monoclinic ordered Si1.5Ge0.5C (Cm, No. 8), (001) biaxial strain, ε∥ = -2.4%, ε⊥ = 0 by DFT-PBEsol → mean distance to the nearest neighbour 1.948 Å, shortest distance from C to its first shell of neighbours 1.854 Å, longest distance from C to its first shell of neighbours 2.073 Å